Calculated properties

crystal & symmetry & case & theory & remark & result \\
\hline
the reaction cyclo[C(CH2CH3)CH2CH2CH2CH]* → cyclo[C(CH2CH3)CH2CH2CHCH]* + H* on Ni-terminated δ-Ni2Si(100) (axes b < a < c) & - & - & harmonic transition-state theory on RPBE//rev-vdW-DF2 & - & lg(k$_{fwd}$/s⁻¹) at 200 °C 4.6; lg(k$_{fwd}$/s⁻¹) at 300 °C 6.2; lg(k$_{fwd}$/s⁻¹) at 400 °C 7.3; log10 of the site-normalized backward rate constant in s⁻¹ at unit coverages, 300 °C 8.0; log10 of the reactive sticking coefficient at 300 °C -10.9 \\
bare Mo(110) & - & C atom (bonded to 2 H and 2 C) of intact adsorbed Si(nPr)Cl3, coverage 0.89 per nm² & r²SCAN ΔSCF on r²SCAN+rVV10 geometries & not checked against measurements; at best metastable, as a reacted form is lower & core-level C 1s binding-energy shift (relative to C bonded to 2 H and 2 C in gaseous Si(nPr)Cl3, after adding the adsorbate-free surface's work function) -1.01 eV; initial-state part of the C 1s shift (relative to C bonded to 2 H and 2 C in gaseous Si(nPr)Cl3, after adding the adsorbate-free surface's work function) 0.84 eV; final-state (screening) part of the C 1s shift (relative to C bonded to 2 H and 2 C in gaseous Si(nPr)Cl3, after adding the adsorbate-free surface's work function) -1.85 eV \\
clean (001) surface of monoclinic HfO$_2$ & - & ordered monolayer of the carboxylic acid C3H6O2 (R-COOH → RCOO* + H*, R = ethyl, H* on a surface anion), 3.79 molecules per nm², 1 per cell & BEEF-vdW on rev-vdW-DF2 geometries & this kind of calculation missed its lab check; such changes were mostly too negative; includes a rearrangement of the surface & work function shift relative to the uncoated surface, from the vacuum potential step in the absence of band bending -1.87 eV \\
isolated system of one neutral helium atom and one neutral gallium atom & - & lowest electronic state found, head-on collision, by centre-of-mass energy & scalar-relativistic MP2 & not checked against measurements & minimum interatomic separation R$_{min}$ in a collision at 1000 eV 0.2272 Å; minimum interatomic separation R$_{min}$ in a collision at 3000 eV 0.128 Å \\
bare RuAl (110) substrate & - & Cl atom (bonded to Al and 2 Ru of the surface; one of 2 alike) of reacted SOCl2 (split into OS (on Al and Ru) and 2 × Cl (on Al and Ru)), coverage 1.00 per nm² & r²SCAN ΔSCF on r²SCAN+rVV10 geometries & not checked against measurements; other products may be lower & Cl 2p3/2 core-electron binding energy shift (ΔCEBE) relative to Cl bound to S in an isolated SOCl$_2$ molecule once the adsorbate-free substrate's work function is added -2.85 eV; Cl 2p3/2 initial-state shift vs. S-bound Cl in SOCl$_2$(g), adsorbate-free surface work function added -0.07 eV; final-state relaxation contribution to the Cl 2p3/2 chemical shift from chlorine bonded to sulfur in the free SOCl$_2$ molecule, vacuum-referenced by adding the adsorbate-free surface's work function -2.78 eV \\
O vacancy with added N near the amorphous HfO$_2$/amorphous InGaZn$_4$O$_7$ interface & - & 0.9 Å into the amorphous InGaZn4O7 from interface 2 & HISS & one site in one model; includes a wider rearrangement of the stack; not checked against measurements & N binding energy at fixed charge state q = +1 (free-atom reference, positive = bound) 4.29 eV \\
the aqueous half-reaction [SnF2(H2O)4]²⁺ + 2 e⁻ ⇌ [SnF2(H2O)] + 3 H2O & - & - & ωB97M-V/C-PCM//B3LYP-D4 with no outer waters and a literature proton hydration energy & the same calculation in ωB97M-V/SMD missed its lab check & standard reduction potential E° versus the standard hydrogen electrode 1.17 V \\
α-cristobalite SiO2(101) with 4.9 single silanols per nm² & - & Al atom (in C2H6Al; bonded to 2 C, and to 2 O of the surface) of the adsorbed product of the step O-SiMe3* + AlMe3 → O-AlMe2* + SiMe4 (earlier: SiMe3(NMe2) binds at O-H and loses NMe2 as HNMe2), coverage 0.61 per nm² & PBEsol ΔSCF on r²SCAN+rVV10 geometries & its lab check passed, but had no case like this; its calibration, in a metal, may not carry over; the product may have lower forms & aluminum 2p3/2 ionisation energy referred to the adsorbate-free surface's vacuum level after calibration against a single measured line 78.95 eV \\
ScNi2Si2 & I4/mmm & averaged over orientations, single crystal with fully diffuse surfaces & r²SCAN + a Boltzmann size-effect model & not checked against measurements; its bulk resistivity comes from a calculation that missed its lab check & line resistivity at 295 K (5 nm CD, aspect ratio 1) 37.4 μΩ-cm; line resistivity at 295 K (10 nm CD, aspect ratio 1) 27.3 μΩ-cm; line resistivity at 295 K (20 nm CD, aspect ratio 1) 22.2 μΩ-cm; line resistivity at 295 K (50 nm CD, aspect ratio 1) 19.2 μΩ-cm \\
layered hexagonal AlN doped with 33.3 cat% Sc, held flat & - & clamped to the wurtzite phase's (0001) plane at -1% biaxial strain, one quasi-random Al32Sc16N48 cell & r²SCAN+rVV10 & not checked against measurements & relative energy with respect to the wurtzite film 299.2 meV per formula unit \\
Si–Si bond oxidation by H$_2$O$_2$ in the presence of HF in water (Si(SiH$_3$)F$_2$-SiH$_3$ cluster model of Si) & - & 3 further explicit waters, etchant at 1 mol/L, its parts already together, multistep oxidation & PBE0-D3(BJ)/SMD//B3LYP-D4 & this method missed its lab check; in ωB97M-V/SMD it lies below a neighboring minimum, so is no barrier from that side & free energy of TS1 (Si–O formation with H transfer) relative to the isolated reactants at 25 °C 36.8 kJ/mol \\
scission of surface-bound CCHCH(O)CHCCC into surface-bound CCHCH(O)CHCC and a carbon adatom on Ru(10$\bar{1}$1) & - & - & r²SCAN+rVV10//rev-vdW-DF2 & the same calculation in rev-vdW-DF2 missed its lab check & activation energy from the adsorbed reactant 1.39 eV \\
In-Ga-Zn oxide (amorphous, 1:3:2 metal atomic ratio) & - & In atom (neighbours O at 2.05, 2.12, 2.13, 2.17 and 2.29 Å; nearest metal Ga at 3.06 Å; 5.7 Å from the defect) at an O vacancy (charge +1; the missing O was bonded to 2 Ga and 2 Zn; nearest metals Zn at 1.4 Å, Ga at 1.8 Å, Zn at 2.3 Å, Ga at 2.3 Å and Ga at 3.4 Å) & r²SCAN & not checked against measurements; a learned potential made the glass; this method's Ga and In couplings were 30 to 70% too small in two measured radicals; the isotropic part lacks core polarization; this form is never the stable one in HSE06 & isotropic ¹¹⁵In HFCC 41.2 MHz; smallest-magnitude principal value of the ¹¹⁵In hyperfine tensor 40.9 MHz; intermediate-magnitude principal value of the ¹¹⁵In hyperfine tensor 41.1 MHz; ¹¹⁵In A-tensor principal value (largest by absolute value) 41.5 MHz \\
anatase TiO$_2$ & #141 & Al$_{Ti}$, charge -1, atom: O with 2 Ti at 1.90 Å and 1 Al at 1.92 Å, 1.9 Å from the defect & r²SCAN & - & ground-state Bader charge of O -1.26 e; Δq$_{Bader}$(O) relative to the pristine bulk -0.10 e \\
amorphous In-Ga-Zn oxide (In:Ga:Zn = 4:1:1) & - & O atom (bonded to 3 In and 1 Ga; to 2 In and 1 Ga without the defect; 3.09 Å from the defect) at interstitial H (charge +1; as a hydroxyl; nearest metals Zn at 2.3 Å, In at 2.6 Å, Ga at 2.7 Å, In at 2.7 Å and In at 2.9 Å) & r²SCAN & such values missed their lab check; a learned potential made the glass; includes a lasting rearrangement of the glass & ¹⁷O QCC (C_Q) 3.25 MHz; asymmetry parameter η of the electric field gradient tensor 0.23 \\
cyclo[CCHCHCHCHCH]_ad → CHCHCHCHCHC_ad on the (111) surface of Ni & - & - & r²SCAN+rVV10//rev-vdW-DF2 & not checked against measurements & reaction energy relative to isolated adsorbed species, without coadsorbate interactions 0.04 eV \\